Calculated properties

formula  space group  case  method  remark  cell volume per atom [A^3/atom]
Ba2FeTaO6  P4/mmm  -3% uniaxial strain along [110]  CHGNet 0.3.0 (machine-learned potential)  not the ground state  13.8